r²SCAN predicts that monoclinic TaNbN in P2_1/m, monoclinic has a N(E) within ~0.2 eV of EF of 0.411 states/eV per atom.
HSE06 predicts that monoclinic WSnS4 in Cm, monoclinic has a N(E) within ~0.2 eV of EF of 0.194 states/eV per atom.
GGA-PBEsol gives the (10-10) surface of Sc4RuCu2Ga in R-3m (3.9 Å film) a N(E) within ~0.2 eV of EF of 0.889 states/eV per atom.
optB86b-vdW gives a (11-20) slab of hexagonal Be2Hf in P6/mmm, hexagonal (11.3 Å film) a N(E) within ~0.2 eV of EF of 0.905 states/eV per atom.
GGA-PBEsol predicts that a (100) slab of CaBe2Ge2-type TbIr2Si2 (6.1 Å film) has a N(E) within ~0.2 eV of EF of 1.774 states/eV per atom, an electron spin polarization in an energy window around EF of -70.46 % and a maximum local spin moment of 5.866 Bohr magnetons.
HSE06 gives the (100) surface of Zr2MoGe2 in P4/mbm (13.6 Å film) a N(E) within ~0.2 eV of EF of 0.515 states/eV per atom.
PBEsol+SOC gives a freestanding sheet of tetragonal OsO2Cl2 in I4/mmm, tetragonal (1 layer) (remark: doubtful) a N(E) within ~0.2 eV of EF of 0.916 states/eV per atom and a maximum local spin moment of 0.037 Bohr magnetons.
TM gives tetragonal IrCuZnGa in I-4m2, tetragonal a N(E) within ~0.2 eV of EF of 0.308 states/eV per atom and an average vF of 7.245 10⁵ m/s.